Crystal, System, Functional, Remark, Result
initially bare 4H-SiC(11-20) after adsorption of 3.7 Br per nm², "reaction Br(g) → Br(surface), 1.07 nm² cell", rev-vdW-DF2//r²SCAN+rVV10, r2SCAN+rVV10 missed its lab check on metals, "integral reaction energy at this coverage, averaged from zero coverage -2.97 eV"
"Cl-adsorbed Pd(100) (θ = 9.9 Cl/nm², initially adsorbate-free surface)", "reaction HCl(g) → Cl(surface) + 1/2 H2(g), 1.21 nm² cell", r²SCAN+rVV10, this method missed its lab check; its electronic state is in doubt; r2SCAN+rVV10's magnetism here may be an artefact, "integral reaction energy at this coverage, averaged from zero coverage -0.71 eV"
"α-quartz SiO2(10-10) with 7.6 vicinal silanols per nm², after adsorbing 0.8 HCl per nm²", "reaction HCl(g) → HCl(surface, split or whole), 1.31 nm² cell", rev-vdW-DF2//r²SCAN+rVV10, not checked against measurements, "integral reaction energy at this coverage, averaged from zero coverage -0.37 eV"
"Cl-passivated Ge(100)-(2×1), one Cl per dimer atom, with 12.5 O per nm² adsorbed", "reaction H2O(g) → O(surface) + H2(g), 1.28 nm² cell", HSE06//r²SCAN+rVV10, "r2SCAN+rVV10 missed its lab check on metals; a rebuilt layer, which a real surface needn't reach", "integral reaction energy at this coverage, averaged from zero coverage 0.23 eV"
"rearranged form of bare C54-TiSi2(001), after adsorbing 5.1 Br per nm²", "reaction 1/2 Br2(g) → Br(surface), 1.57 nm² cell", r²SCAN+rVV10, "not checked against measurements; a rebuilt layer, which a real surface needn't reach", "integral reaction energy at this coverage, averaged from zero coverage -2.49 eV; mean differential reaction energy over the coverage step from 3.8 per nm² to this coverage -2.56 eV"
clean p(2×2)-reconstructed Si(100) surface with asymmetric (buckled) dimers after uptake of 5.1 HCl/nm², "reaction HCl(g) → HCl(surface, split or whole), 1.18 nm² cell", HSE06//r²SCAN+rVV10, "r2SCAN+rVV10 missed its lab check on metals; a rebuilt layer, which a real surface needn't reach", mean differential reaction energy over the coverage step from 3.4 per nm² to this coverage -0.73 eV
"initially bare α-Al2O3(1-102), after replacing 12.3 O per nm² by S", "reaction O(surface) + 1/2 S2(g) → S(surface) + 1/2 O2(g), 1.22 nm² cell", rev-vdW-DF2//r²SCAN+rVV10, "not checked against measurements; a rebuilt layer, which a real surface needn't reach", "integral reaction energy at this coverage, averaged from zero coverage 2.40 eV"
"O-adsorbed Au(111) (θ = 27.5 O/nm², initially adsorbate-free surface)", "reaction H2O(g) → O(surface) + H2(g), 0.87 nm² cell", r²SCAN+rVV10, "this method missed its lab check; a rebuilt layer, which a real surface needn't reach", "integral reaction energy at this coverage, averaged from zero coverage 2.35 eV"
"I-adsorbed Ir(100) (θ = 0.9 I/nm², initially adsorbate-free surface)", "reaction I(g) → I(surface), 1.18 nm² cell", r²SCAN+rVV10, this method missed its lab check, "integral reaction energy at this coverage, averaged from zero coverage -3.84 eV"
"initially bare β-Si3N4(10-10), after adsorbing 1.5 H per nm²", "reaction H(g) → H(surface), 1.32 nm² cell", r²SCAN+rVV10, not checked against measurements, "integral reaction energy at this coverage, averaged from zero coverage -3.96 eV"
"GaN(0001) surface precovered with 3/4 ML NH2 and 1/4 ML NH3 atop Ga, with 7.6 HF per nm² then adsorbed", "reaction HF(g) → HF(surface, split or whole), 1.05 nm² cell", (RPA+rSE)@PBEsol//r²SCAN+rVV10, not checked against measurements; the polar slab has an unscreened field, "integral reaction energy at this coverage, averaged from zero coverage -1.39 eV"
"initially bare Al(100), after adsorbing 3.1 Br per nm²", "reaction Br(g) → Br(surface), 1.27 nm² cell", rev-vdW-DF2//r²SCAN+rVV10, "r2SCAN+rVV10 missed its lab check; a rebuilt layer, which a real surface needn't reach", "integral reaction energy at this coverage, averaged from zero coverage -3.10 eV"
"initially bare In0.5Ga0.5As(110), after adsorbing 5.5 Cl per nm²", "reaction 1/2 Cl2(g) → Cl(surface), 1.46 nm² cell", RPBE//r²SCAN+rVV10, "r2SCAN+rVV10 missed its lab check on metals; a rebuilt layer, which a real surface needn't reach; the alloy is an ordered stand-in", "integral reaction energy at this coverage, averaged from zero coverage -1.52 eV; mean differential reaction energy over the coverage step from 4.1 per nm² to this coverage -1.69 eV"
"Br-adsorbed Ru(10-10) (θ = 1.1 Br/nm², initially adsorbate-free surface)", "reaction HBr(g) → Br(surface) + 1/2 H2(g), 0.92 nm² cell", r²SCAN+rVV10, this method missed its lab check; r2SCAN+rVV10's magnetism here may be an artefact, "integral reaction energy at this coverage, averaged from zero coverage -2.17 eV"
"initially bare NbN(100), after replacing 5.2 N per nm² by 3 Cl each", "reaction N(surface) + 3/2 Cl2(g) → 3 Cl(surface) + 1/2 N2(g), 0.78 nm² cell", RPBE//r²SCAN+rVV10, "not checked against measurements; a rebuilt layer, which a real surface needn't reach; the slab may be too thin", "integral reaction energy at this coverage, averaged from zero coverage -3.03 eV"
"Cl-substituted SrO-terminated tetragonal SrTiO3(001), initially bare, with 7.4 O per nm² each swapped for 2 Cl", "reaction O(surface) + Cl2(g) → 2 Cl(surface) + 1/2 O2(g), 1.21 nm² cell", RPBE//r²SCAN+rVV10, "not checked against measurements; a rebuilt layer, which a real surface needn't reach", "integral reaction energy at this coverage, averaged from zero coverage -1.26 eV"